DFT results

formula; case; method; remark; result
fourth transition state in the aqueous cleavage of the Si-N bond of Si(OSiH3)2(NH2)-NHSiH3 (a cluster model of silicon oxynitride) by two HF; "3 further explicit waters, etchant at 1 mol/L, its parts already together, associative path; at this point: Si-N breaks"; B3LYP-D4/C-PCM; -; "Si–N distance to the leaving group 2.988 Å; magnitude of the imaginary vibrational frequency 59 cm-1"
fourth transition state in the aqueous cleavage of the Si-N bond of Si(NH2)2(OH)-NHSiH3 (a cluster model of silicon nitride) by H3PO4; "no further explicit waters, etchant at 1 mol/L, associative path; at this point: Si-N breaks"; B3LYP-D4/C-PCM; -; "Si–N distance to the leaving group 2.967 Å; magnitude of the imaginary vibrational frequency 109 cm-1"
the first intermediate in the aqueous cleavage of the Si-N bond of Si(OSiH3)2(NH2)-NHSiH3 (a cluster model of silicon oxynitride) by HF with HCl; "3 further explicit waters, etchant at 1 mol/L, its parts already together, associative path; at this point: adduct"; B3LYP-D4/C-PCM; -; "Si–N distance to the leaving group 1.717 Å; new Si–F bond length 1.731 Å; angle between the newly bound group and the leaving group at the reaction center 91 deg"
the product complex of the gas-phase ligand exchange Ni(Me-amd)2 + SiH2Cl2 → Ni(Me-amd)Cl + SiH2ClN(C(CH3)(NCH3))(CH3); "singlet; Me-amd: N,N'-dimethylacetamidinate"; ωB97X-D3(BJ); spin-contaminated; "Si-N internuclear distance for the bond formed in going from reactants to products 1.79 Å; silicon-nitrogen bond order from Mayer analysis for the bond that the reaction forms 0.89"
intermediate II of the aqueous-phase hydrolysis of Si–N in Si(OH)3–NHSi(NH2)3 (silicon nitride cluster); "3 further explicit waters, in pure water, associative path; at this point: adduct"; B3LYP-D4/C-PCM; -; Si–N distance to the leaving group 2.100 Å
INT3, cleavage of Si-N by the F⁻ ion in water, cluster Si(OH)3-N(CH3)SiH3 (model of SiCN); "3 further explicit waters, etchant at 1 mol/L, associative path; at this point: adduct"; B3LYP-D4/C-PCM; -; "Si–N distance to the leaving group 2.082 Å; new Si–F bond length 1.725 Å; angle between the newly bound group and the leaving group at the reaction center 175 deg"
first transition state for Si-N bond cleavage in the silicon nitride cluster model SiF3-N(SiH3)2 by HF in water; "no further explicit waters, etchant at 1 mol/L, associative path; at this point: Si-F forms and H transfer"; B3LYP-D4/C-PCM; -; "Si–N distance to the leaving group 1.762 Å; magnitude of the imaginary vibrational frequency 810 cm-1; d(Si–F) of the forming bond 2.283 Å; entering group–reaction centre–leaving group angle 69 deg"
third transition state in the aqueous cleavage of the Si-N bond of SiF2-NH in the ring SiF2NH(SiH2NH) (a cluster model of silicon nitride) by water; "3 further explicit waters, in pure water, associative path; at this point: Si-N breaks"; B3LYP-D4/C-PCM; -; "Si–N distance to the leaving group 2.360 Å; magnitude of the imaginary vibrational frequency 132 cm-1"
second TS of NH3-promoted hydrolytic Si–N bond scission in aqueous Si(CH3)2(NH2)-NHSiH3 (a molecular model of SiCN); "3 further explicit waters, etchant at 1 mol/L, associative path; at this point: Si-N breaks and 2 H transfers"; B3LYP-D4/C-PCM; -; "Si–N distance to the leaving group 1.979 Å; magnitude of the imaginary vibrational frequency 1030 cm-1"
the first transition state in the aqueous cleavage of the Si-N bond of Si(NH2)2(OH)-NHSiH3 (a cluster model of silicon nitride) by OH⁻; "4 further explicit waters, etchant at 1 mol/L, associative path; at this point: Si-O forms"; B3LYP-D4/C-PCM; -; "Si–N distance to the leaving group 1.723 Å; magnitude of the imaginary vibrational frequency 82 cm-1; d(Si–O) of the forming bond 2.793 Å; entering group–reaction centre–leaving group angle 76 deg"
first intermediate in the aqueous cleavage of the Si-N bond of Si(OH)F2-NHSiH3 (a cluster model of silicon nitride) by two HF; "3 further explicit waters, etchant at 1 mol/L, its parts already together, associative path; at this point: adduct"; B3LYP-D4/C-PCM; -; Si–N distance to the leaving group 1.768 Å
the fourth intermediate in the aqueous cleavage of the Si-N bond of Si(NH2)2(OH)-N(SiH3)2 (a cluster model of silicon nitride) by HF2⁻ with NH4⁺; "3 further explicit waters, etchant at 1 mol/L, its parts already together, associative path; at this point: adduct"; B3LYP-D4/C-PCM; -; Si–N distance to the leaving group 1.851 Å